First-principles data

With r2SCAN + spin-orbit coupling, we obtain for K2GeVF6 in P-1, no. 2 a μ_orb of V (spins ∥ [0.46 1 −0.28]) of -0.028 μ_B and a μ_orb of V (spins ∥ [−0.81 1 −0.96]) of -0.028 μ_B. Calculations on SnCrBa2O6 in I4/mmm, no. 139 with r2SCAN + spin-orbit coupling yield a μ_orb of Cr (spins ∥ [0 0.02 1]) of -0.004 μ_B and a μ_orb of Cr (spins ∥ [0.01 1 −0.01]) of -0.037 μ_B. With r2SCAN + spin-orbit coupling, we obtain for Al3RhCo2 in P4/mmm, no. 123 a mL(Co) with spins along the c direction of 0.019 μ_B and a Co orbital magnetic moment (spin quantization axis along a) of 0.021 μ_B. With r2SCAN + spin-orbit coupling, we obtain for MnSbO4 in Cmmm, no. 65 a μ_orb of Mn (spins ∥ [1 −0.01 0]) of -0.002 μ_B. With r2SCAN + spin-orbit coupling, we obtain for Ru3MnHf4 in P4/mmm, no. 123 a mL(Mn) with spins along the c direction of 0.020 μ_B. With r2SCAN + spin-orbit coupling, we obtain for Al2Ir2NiCrV2 in P-4m2, no. 115 a mL(V) with spins along the c direction of 0.002 μ_B, a mL(Ni) with spins along the c direction of 0.021 μ_B, a V orbital moment for magnetization along [110] of 0.010 μ_B, a Cr orbital moment for magnetization along [110] of 0.010 μ_B and a Ni orbital moment for magnetization along [110] of 0.017 μ_B. Calculations on Fe14MnCr in Cmmm, no. 65 with r2SCAN + spin-orbit coupling yield a mL(Cr) with spins along the c direction of -0.019 μ_B, a mL(Mn) with spins along the c direction of 0.008 μ_B, a Cr orbital moment for magnetization along the b axis of -0.018 μ_B and a Mn orbital moment for magnetization along the b axis of 0.001 μ_B. Calculations on GaFe14Ti in Cmmm, no. 65 with r2SCAN + spin-orbit coupling yield a Ti orbital moment for magnetization along the b axis of -0.017 μ_B and a mL(Ti) with spins along the c direction of -0.017 μ_B. Calculations on VScMgO4 in C2/m, no. 12 with r2SCAN + spin-orbit coupling yield a V orbital moment for magnetization along the b axis of -0.036 μ_B and a μ_orb of V (spins ∥ [1 0 −0.56]) of -0.033 μ_B. With r2SCAN + spin-orbit coupling, we obtain for EuSr3Cl8 in I4/mmm, no. 139 a mL(Eu) with spins along the c direction of 0.005 μ_B and a Eu orbital magnetic moment (spin quantization axis along a) of 0.005 μ_B. With r2SCAN + spin-orbit coupling, we obtain for Rh2Ni5Ta in Pbam, no. 55 a Rh orbital magnetic moment (spin quantization axis along a) of 0.016 μ_B and a mL(Rh) with spins along the c direction of 0.024 μ_B. Calculations on RaMn2O(PO4)2 in C2 with r2SCAN + spin-orbit coupling yield a Mn orbital moment for magnetization along the b axis of -0.014 μ_B and a μ_orb of Mn (spins ∥ [1 0 −0.39]) of -0.008 μ_B. Calculations on SnNiFeTi in F-43m, no. 216 with r2SCAN + spin-orbit coupling yield a mL(Fe) with spins along the c direction of 0.034 μ_B and a Fe orbital magnetic moment (spin quantization axis along a) of 0.036 μ_B. Calculations on Ni2FeMo in I-4m2, no. 119 with r2SCAN + spin-orbit coupling yield a mL(Mo) with spins along the c direction of 0.010 μ_B, a mL(Fe) with spins along the c direction of 0.047 μ_B, a Mo orbital magnetic moment (spin quantization axis along a) of 0.005 μ_B and a Fe orbital magnetic moment (spin quantization axis along a) of 0.044 μ_B. Calculations on NbCoTe2 in P2_1/c, no. 14 with r2SCAN + spin-orbit coupling yield a μ_orb of Co (spins ∥ [0.95 0 1]) of 0.075 μ_B, a μ_orb of Nb (spins ∥ [0.95 0 1]) of -0.004 μ_B, a μ_orb of Co (spins ∥ [−0.97 0 1]) of 0.071 μ_B and a μ_orb of Nb (spins ∥ [−0.97 0 1]) of -0.008 μ_B. Calculations on IrRh9Fe2 in P4/mmm, no. 123 with r2SCAN + spin-orbit coupling yield a mL(Fe) with spins along the c direction of 0.057 μ_B and a Fe orbital magnetic moment (spin quantization axis along a) of 0.059 μ_B. Calculations on V3Mo2Fe in P4/mmm with r2SCAN + spin-orbit coupling yield a mL(Fe) with spins along the c direction of 0.046 μ_B and a Fe orbital magnetic moment (spin quantization axis along a) of 0.050 μ_B. Calculations on VMnSe4 in C2/m, no. 12 with r2SCAN + spin-orbit coupling yield a μ_orb of Mn (spins ∥ [0.19 0 1]) of 0.027 μ_B and a Mn orbital moment for magnetization along the b axis of 0.030 μ_B. With r2SCAN + spin-orbit coupling, we obtain for Co3CrV2 in Cmmm, no. 65 a mL(Cr) with spins along the c direction of -0.009 μ_B and a Cr orbital magnetic moment (spin quantization axis along a) of -0.010 μ_B. Calculations on BiTiZr2 in P4/mmm, no. 123 with r2SCAN + spin-orbit coupling yield a mL(Ti) with spins along the c direction of -0.046 μ_B. Calculations on KFe(SO4)2·H2O in P21/m with r2SCAN + spin-orbit coupling yield a μ_orb of Fe (spins ∥ [−0.47 −0.10 1]) of 0.016 μ_B and a μ_orb of Fe (spins ∥ [−0.97 1 −0.46]) of 0.014 μ_B. Calculations on Ru2MnTi3 in P4/mmm, no. 123 with r2SCAN + spin-orbit coupling yield a mL(Mn) with spins along the c direction of 0.011 μ_B and a Mn orbital magnetic moment (spin quantization axis along a) of 0.013 μ_B. Calculations on CrN in I41md with r2SCAN + spin-orbit coupling yield a μ_orb of Cr (spins ∥ [0 0.38 1]) of -0.013 μ_B. Calculations on BaMnCuAs2 in I-4m2 with r2SCAN + spin-orbit coupling yield a mL(Ba) with spins along the c direction of -0.002 μ_B, a mL(Mn) with spins along the c direction of 0.015 μ_B, a Ba orbital magnetic moment (spin quantization axis along a) of -0.001 μ_B, a Mn orbital magnetic moment (spin quantization axis along a) of 0.016 μ_B and an As orbital magnetic moment (spin quantization axis along a) of 0.006 μ_B.